formula	space group	case	method	remark	result
Eu-Ir-Sn compound EuIrSn₂	#63	(010) face, 11.0 Å thick film	PBEsol	-	electron spin polarization in an energy window around EF 69.51 %; largest atomic spin magnetic moment 6.831 μ_B
Pd-Au-Ag compound Pd₃Au₃Ag	#176	-	EAM (force field)	without LO-TO splitting	highest optical phonon frequency at Γ 175 1/cm
ordered Ga₀.₈Al₀.₂Sb	#82	neutral aluminum-on-antimony antisite defect (AlSb) (next to 4 Ga), 30-atom cell, μi = μi(pure element)	LDA	doubtful	formation enthalpy 1.52 eV
RbScTl2I6	R3	Pb substituting for Tl (site 1 of 2), 1 in 6	PBEsol	-	substitution energy 1.19 eV
Nb-In compound Nb₃In	#223	-	r²SCAN+SOC	-	N(E) within ~0.4 eV of EF 1.251 states/eV per atom
TaMo5	P-3m1	-	r2SCAN	-	enthalpy of formation -0.09 eV per atom
YbAuSb	P63mc	(10-10) surface, 4.0 Å film	HSE06	-	IP 3.88 eV
Ba-Pt-Al compound BaPtAl₆	#123	-	r2SCAN	-	atomic volume 20.6 Å³ per atom